First-principles data

Sb2Se3(100) (Pnma)/PbZrO3(100) (Pbam) heterointerface; r2SCAN+rVV10 with HSE06 band edges; valence band offset ΔEv (positive if lower in PbZrO3): 0.675 eV; conduction band offset ΔEc (positive if lower in PbZrO3): -1.52 eV
Fm-3m Al(111) on Pmc21 AlGaN2(100) [wurtzite (11-20)]; r2SCAN+rVV10 (remark: this method failed a lab check: work of separation); work of interfacial separation: 2.14 J m⁻²
CrO2(110) (P42/mnm)/CdSe(110) (F-43m); r2SCAN+rVV10 with HSE06 band edges (remark: this method failed a lab check: a barrier's change between two metals on one substrate); ΦBn: 1.23 eV; ΦBp: 0.161 eV
Ti2Ta5V2Ge3C6 (space group P63/mmc, #194); r2SCAN meta-GGA; calculated VBM–CBM gap: 0.0 eV
Y3MgOs2Ir2 (space group P4/mmm); r2SCAN meta-GGA; ρ: 11.53 g/cm3; energy above the convex hull of competing phases: 309 meV per atom; cohesive energy per atom: 5.88 eV atom⁻¹; electronic DOS g(EF): 0.32 per eV per atom
YPt3(111) (Pm-3m)/LiI(100) (Fm-3m); r2SCAN+rVV10 with HSE06 band edges (remark: this method failed a lab check: a barrier's change between two metals on one substrate); ΦBn: 2.71 eV; ΦBp: 2.26 eV
Zr3P (space group I-4), (141) surface; r2SCAN meta-GGA; surface formation energy: 1.8 J m⁻²
P-3m1 PtS2(0001) on F-43m CdTe(111)B; r2SCAN+rVV10 with HSE06 band edges; valence band offset ΔEv (positive if lower in CdTe): -0.852 eV; conduction band offset ΔEc (positive if lower in CdTe): -0.944 eV
PrCd(110) (Pm-3m)/Sb2S3(100) (Pnma); r2SCAN+rVV10 (remark: this method failed a lab check: work of separation); work of interfacial separation: 1.49 J m⁻²
Ru(0001) (P63/mmc)/HfO2(10-1) (P21/c), fit 2; r2SCAN+rVV10 with HSE06 band edges (remark: this method failed a lab check: a barrier's change between two metals on one substrate); ΦBn: 2.44 eV; ΦBp: 3.23 eV
Y2O2(O2) (space group P21/c); G0W0 with spin-orbit coupling; calculated VBM–CBM gap: 6.4 eV
FeNi3(110) (Pm-3m)/Cu(110) (Fm-3m), fit 3; r2SCAN+rVV10; work of interfacial separation: 4.80 J m⁻²; shortest interatomic distance across the interface: 2.46 Å; junction contact potential: -0.219 eV